{"formula": "YBi₂SbTe₆", "sg": "Pm, no. 6", "xc": "r2SCAN+rVV10", "heat of formation [eV/atom]": -0.57}
{"formula": "orthorhombic bismuth triselenide", "sg": "Pnma, no. 62", "xc": "HSE06 hybrid DFT", "theoretical band-gap energy [eV]": 1.53, "lab value": "Bi2Se3 (tetradymite, R-3m): band gap = 0.27 eV (298 K)"}
{"formula": "CuAl2Sn2P5", "sg": "C2", "xc": "r2SCAN+rVV10", "theoretical minimum direct band gap [eV]": 0.90}
{"formula": "ordered AuGe₀.₅Si₀.₅P", "sg": "P1, no. 1", "xc": "r2SCAN+rVV10", "shear modulus [GPa]": 52, "Young's modulus (Y) [GPa]": 133}
{"formula": "MgV₂O₃", "sg": "I4/mmm, no. 139", "xc": "LDA+U", "spin-spiral rotation angle per unit length (generalized Bloch theorem) [° per nm]": 850}
{"formula": "CaSb₄Te₄", "sg": "P-3m1, no. 164", "xc": "r2SCAN+rVV10", "bulk modulus [GPa]": 35}
{"formula": "Rh₂Sn₆Ge", "sg": "Pmmn, no. 59", "xc": "GGA-PBEsol", "heat of formation [eV/atom]": -0.26}
{"formula": "clausthalite (lead monoselenide)", "xc": "G0W0@HSE06 with spin-orbit coupling", "E_inv (G0W0, negative for inverted bands) [eV]": 0.36, "classification margin from one-shot GW [eV]": 0.36, "lasting inversion energy E_inv at the G_0W_0 level [eV]": 0.36}
{"formula": "As₂TeSeS", "sg": "P2₁/m, no. 11", "case": "(103) face", "xc": "r2SCAN+rVV10", "remark": "perhaps lowered by a distortion", "γ_surf [J/m²]": 0.14}
{"formula": "Ni₂MoSe₅", "sg": "P3m1, no. 156", "xc": "r2SCAN+rVV10", "remark": "the magnetic order is undecided", "magnetic moment [Bohr magnetons per atom]": 0.01}
{"formula": "Hf₃BN₅", "sg": "Pbam, no. 55", "xc": "r2SCAN meta-GGA", "ρ [g/cm3]": 9.90, "energy above the convex hull of competing phases [meV atom⁻¹]": 69, "E_coh [eV/atom]": 7.16}
{"formula": "ScPS₄ (scandium thiophosphate)", "sg": "P-1, no. 2", "xc": "r2SCAN+rVV10", "V/N [Å³ per atom]": 22.0}
{"formula": "Hf₃Fe₂Rh₃Sn₃", "sg": "Imm2, no. 44", "xc": "r2SCAN meta-GGA", "ρ [g/cm3]": 11.34, "energy above the convex hull of competing phases [meV atom⁻¹]": 35, "E_coh [eV/atom]": 5.55, "D(E_F) [per eV per atom]": 0.54}
{"formula": "Co₂NiPd", "sg": "P4/mmm, no. 123", "xc": "r2SCAN meta-GGA", "V/N [Å³ per atom]": 11.9}
{"formula": "Mn₃VTe₄", "sg": "P6₃/mmc, no. 194", "xc": "r2SCAN+rVV10", "maximum atomic magnetic moment μ_max [μ_B]": 4.36, "magnetic polarization J [T]": 0.00, "energy of the lowest non-ferromagnetic order relative to the ferromagnetic state [meV per magnetic atom]": -140}
{"formula": "MnFe", "sg": "R-3m, no. 166", "case": "double counting: fixed, kelvin: 600", "xc": "r2SCAN+DMFT at 600 K with a fixed double counting, paramagnetic", "DMFT-calculated electronic gap of the paramagnet [eV]": 0.0, "largest instantaneous local magnetic moment along one axis from DMFT [μ_B]": 3.13}